amorphous SiO2 slab bearing 4.1 OH per square nanometer of surface, band of the antisymmetric C-H stretch of CH3 bonded to Si (4 modes per cell) at the reacting site after the step O-H* + SiMe3(NMe2) → O-SiMe2(NMe2)* + CH4, slab model with a cell area of 1.5 nm² / r2SCAN+rVV10 (remark: such values missed their lab check in r2SCAN+rVV10; one small patch, and a learned potential made the glass; noisy force constants; the product may have lower forms) / harmonic frequency ω of the band's lowest-frequency mode 3101 cm-1 / upper end of the band's harmonic frequency range 3118 cm-1
SrTiO3 with the perovskite structure, film orientation: (001), in-plane lattice: clamped to SrVO3, space group: I4cm, axes: pseudocubic with a ≤ b / DFT-LDA (remark: not checked against measurements; omits the quantum motion that keeps real SrTiO3 non-polar) / average polar displacement of Ti along a 0.000 angstrom / site-averaged Ti polar displacement δ_b 0.000 angstrom / polar displacement parallel to c averaged over titanium sites 0.079 angstrom